Calculated properties

Task: estimate the PBE0 result for HfSi2O6 (C2) (on the lattice of TiSi2O6).
Answer: computed min. direct gap 8.013 eV

Task: estimate the r2SCAN+rVV10 result for tetragonal CH4P2O (P-421m) (at 3 GPa).
Answer: computed min. direct gap 2.160 eV

Q: What does PBE0 give for monoclinic C4H10N2S4 (P21/c) (at 2 GPa)?
A: The computed min. direct gap is 2.183 eV.

Task: estimate the DFT-r2SCAN result for LaScAl2O6 (P4/mmm) (+2.25% shear strain between [100] and [001]).
Answer: computed min. direct gap 2.602 eV

Q: What does vdW-DF3-opt2 give for Rb2LaReN4 (I-4)?
A: The computed min. direct gap is 1.903 eV.

Task: estimate the evGW0@r2SCAN result for MgSnO2 (Imma) (on the lattice of CdSnO2).
Answer: computed min. direct gap 3.098 eV

Task: estimate the DD-r2SCANH result for orthorhombic AgCNS.
Answer: computed min. direct gap 4.515 eV and median optical excitation energy 8.768 eV

Q: What does PBE0 give for orthorhombic Ta3N5 (Cmcm) (+6.75% shear, axes [001] and [010])?
A: The computed min. direct gap is 3.064 eV.

Task: estimate the MN15-L result for monoclinic C10H6B2F4N4 (C2/m).
Answer: computed min. direct gap 4.254 eV

Q: What does PBEsol0 give for tetragonal Li2CuAsS4 (I-42m)?
A: The computed min. direct gap is 2.930 eV.

Q: What does DFT-r2SCAN give for trigonal KPtO6I (P312)?
A: The computed min. direct gap is 2.567 eV.

Task: estimate the DFT-HSE06 result for InSbF6 (C2/m).
Answer: computed min. direct gap 4.798 eV

In the lab, WO3 (P21/c) shows a smallest direct gap of 3.5 eV (direct optical gap, photoelectrochemical).
Task: estimate the HSE06@PBE result for cubic WO3.
Answer: computed min. direct gap 3.205 eV

Task: estimate the DFT-PBEsol result for cubic MgCo2O4 (Fd-3m).
Answer: computed min. direct gap 0.797 eV

Q: What does r2SCAN+D3(BJ) give for monoclinic C8H18N2Te4 (C2/m) (at 1 GPa)?
A: The computed min. direct gap is 0.754 eV.

Q: What does DFT-PBEsol give for rhombohedral BaCaSbBr (R-3m)?
A: The computed min. direct gap is 2.000 eV.